HBr at Al-terminated ZrAl3(110) (D0₂₃ phase) by rev-vdW-DF2 → d(Br–H) in the adsorbate 1.49 Å